Computed values

With DFT (PBE), we obtain for a nanosheet of PdS₆Ta₂ (+0.5% biaxial strain in its plane) a work function of 5.59 eV.